First-principles data

- hydrogen-terminated silicon (110) with one Si-H bond per top-layer atom, etch step (*Si)(*SiH)Si(OH)2 + H2O(g) → (*Si)Si(OH)3 + *SiH2 (H2O breaking the Si-Si chain bond; once the site has reacted with 1 H2O), 1.25 nm² cell: HSE06-D3(BJ)//r2SCAN+rVV10 with a CCSD(T) cluster correction (remark: not checked against measurements) binding energy of the reactant to the surface (negative if bound) -0.42 eV, energy change on forming the product from the separated reactants -0.41 eV
- near-interface Si vacancy in SiO2/Si(111), 1.5 Å into the Si from interface 2, at a site bonded to 4 Si: HISS (remark: one site in one model; the defect moves or rebonds away from this site; includes a wider rearrangement of the stack; the same calculation in HSE06 missed its lab check) Hubbard U of the defect level, U_eff, with q = +1 as the middle charge state 0.53 eV
- pristine Ru(0001), Si atom (in Cl3Si; bonded to 3 Cl, and to Ru of the surface) of the adsorbed product of the step SiCl4 → SiCl3* + Cl*, coverage 0.99 per nm²: RPBE ΔSCF on r2SCAN+rVV10 geometries (remark: not checked against measurements; the product may have lower forms) shift in Si 2p3/2 core ionisation energy (binding energy plus adsorbate-free surface work function) relative to silicon attached to 4 Cl in SiCl4 gas -3.73 eV
- second transition state for cleavage of the Ga–N bond in the GaN cluster model GaF2(H2O)-NHGa(OH)2(H2O) by HF2⁻ in water, 3 further explicit waters, etchant at 1 mol/L, a path on which the metal first binds the new group; at this point: Ga-F forms: ωB97M-V/SMD//B3LYP-D4 Ga–N(leaving group) Wiberg bond index 0.57, net atomic charge of the gallium centre from intrinsic atomic orbitals 1.47 e, charge of the departing N atom in the intrinsic atomic orbital basis -0.95 e, Ga-F Wiberg bond order (forming bond) 0.09
- reaction Ni(EtCp)2(g) + 37 O3(g) → Ni(s) + 14 CO2(g) + 37 O2(g) + 9 H2O(g): RPBE//rev-vdW-DF2 (remark: this method missed its lab check, putting depositions too far uphill) electronic reaction energy ΔEr -130.85 eV, free energy change of the reaction at 200 °C, 1 bar of each gas -145.28 eV, free energy change of the reaction at 300 °C, 1 bar of each gas -148.43 eV, free energy change of the reaction at 400 °C, 1 bar of each gas -151.49 eV
- HBr/GeO2(110) (rutile, 8.4 molecules nm⁻² adsorbed on the clean surface), 1.07 nm² cell: r2SCAN+rVV10 (remark: a rebuilt layer, which a real surface needn't reach; from a provisional projection; sensitive to the slab's thickness) average H–O ICOHP of added H bonded to 1 O -9.14 eV, mean hydrogen–oxygen bond order (ICOBI) for added hydrogen bound to 1 O 0.74
- Ta2N (P-3m1), isolated 1.78 nm thick (10-10) slab, 20 atomic layers, both faces Ta-terminated and cut 0.89 Å above the next Ta layer, 300 K, current along [1-210]: RPBE on rescaled r2SCAN geometries (remark: not checked against measurements; functionals differ widely on its moments) ballistic conductance per unit width at E − EF = -0.2 eV 12.1 G₀/nm, ballistic conductance per unit width at E − EF = -0.1 eV 12.3 G₀/nm, ballistic conductance per unit width at E − EF = +0.1 eV 12.7 G₀/nm, ballistic conductance per unit width at E − EF = +0.2 eV 13.1 G₀/nm
- Ni2Al3 (P-3m1), vacancy-mediated migration of Si, on Al's site, paired with a vacancy of Al: DFT (r2SCAN) (remark: this method missed its lab check) diffusion activation energy at constant vacancy concentration 1.02 eV